Computed values

## Y₃AlSi₅ [P-62m], (21-31) facet
DFT-PBEsol results
surface energy: 0.95 J/m²

## Al₃NbO₆ [P6₃/mmc]
r2SCAN+rVV10 results
formation energy: -3.12 eV per atom